First-principles data

1. Sr3MgCdSb2Te2 (space group P3m1), neutral Te vacancy, Te-rich: r²SCAN+rVV10 defect formation enthalpy ΔH_f 4.75 eV
2. Al2MnZrScSi (space group Cmc21, No. 36): r²SCAN calculated bandgap 0.00 eV
3. Bi31CmO16Se32 (space group P4mm, No. 99): r²SCAN+rVV10 mean atomic volume 23.9 Å^3/atom
4. Al4Tl8Si2Te3Se11 (space group P1, No. 1): r²SCAN calculated smallest direct gap 1.75 eV, calculated electronic band gap E_g with SOC included 1.44 eV